| Crystal | Symmetry | System | Functional | Remark | Result |
|---|---|---|---|---|---|
| monoclinic zirconia | - | Si atom occupying a Zr lattice site paired with a Ge atom occupying a Zr lattice site, charge-state-specific ground-state geometry | r2SCAN | not checked against measurements | lowest principal value of the elastic dipole (positive if it expands the crystal) (charge -2, Fermi level at the valence band top) 6.3 eV; middle principal value of the elastic dipole (positive if it expands the crystal) (charge -2, Fermi level at the valence band top) 18.3 eV; highest principal value of the elastic dipole (positive if it expands the crystal) (charge -2, Fermi level at the valence band top) 23.4 eV |
| wurtzite aluminum nitride | P63mc | Zr atom occupying an Al lattice site paired with a S atom occupying a N lattice site, charge-state-specific ground-state geometry | HSE06 | not checked against measurements | lowest principal value of the elastic dipole (positive if it expands the crystal) (charge -1, Fermi level at the valence band top) 25.6 eV; middle principal value of the elastic dipole (positive if it expands the crystal) (charge -1, Fermi level at the valence band top) 31.6 eV; highest principal value of the elastic dipole (positive if it expands the crystal) (charge -1, Fermi level at the valence band top) 34.4 eV |
| alpha-alumina | - | Zr atom occupying an Al lattice site paired with a Ge atom occupying an Al lattice site, charge-state-specific ground-state geometry | r2SCAN | not checked against measurements | lowest principal value of the elastic dipole (positive if it expands the crystal) (charge 0) 27.5 eV; middle principal value of the elastic dipole (positive if it expands the crystal) (charge 0) 35.0 eV; highest principal value of the elastic dipole (positive if it expands the crystal) (charge 0) 35.0 eV |
| hexagonal gallium nitride | - | interstitial Li atom paired with a P atom occupying a N lattice site, charge-state-specific ground-state geometry | r2SCAN | not checked against measurements | lowest principal value of the elastic dipole (positive if it expands the crystal) (charge +1, Fermi level at the valence band top) 22.2 eV; middle principal value of the elastic dipole (positive if it expands the crystal) (charge +1, Fermi level at the valence band top) 24.0 eV; highest principal value of the elastic dipole (positive if it expands the crystal) (charge +1, Fermi level at the valence band top) 24.8 eV |
| 4H-silicon carbide | - | P atom occupying a Si lattice site paired with a C antisite on the Si site, charge-state-specific ground-state geometry | HSE06 | not checked against measurements | lowest principal value of the elastic dipole (positive if it expands the crystal) (charge -1, Fermi level at the valence band top) -18.3 eV; middle principal value of the elastic dipole (positive if it expands the crystal) (charge -1, Fermi level at the valence band top) -15.2 eV; highest principal value of the elastic dipole (positive if it expands the crystal) (charge -1, Fermi level at the valence band top) 3.2 eV |
| ZB gallium arsenide | - | interstitial H atom paired with a Te atom occupying an As lattice site, charge-state-specific ground-state geometry | r2SCAN | - | lowest principal value of the elastic dipole (positive if it expands the crystal) (charge 0) 6.9 eV; middle principal value of the elastic dipole (positive if it expands the crystal) (charge 0) 6.9 eV; highest principal value of the elastic dipole (positive if it expands the crystal) (charge 0) 7.5 eV |
| diamond cubic silicon | - | Si vacancy paired with S on a lattice site, charge-state-specific ground-state geometry | HSE06 | - | lowest principal value of the elastic dipole (positive if it expands the crystal) (charge -1, Fermi level at the valence band top) -20.5 eV; middle principal value of the elastic dipole (positive if it expands the crystal) (charge -1, Fermi level at the valence band top) -9.4 eV; highest principal value of the elastic dipole (positive if it expands the crystal) (charge -1, Fermi level at the valence band top) -5.1 eV |
| low quartz (silica) | - | Si vacancy paired with an O vacancy, charge-state-specific ground-state geometry | DD-r2SCAN | depends on the cell's size; not checked against measurements | lowest principal value of the elastic dipole (positive if it expands the crystal) (charge 0) -32.5 eV; middle principal value of the elastic dipole (positive if it expands the crystal) (charge 0) -6.9 eV; highest principal value of the elastic dipole (positive if it expands the crystal) (charge 0) 14.8 eV |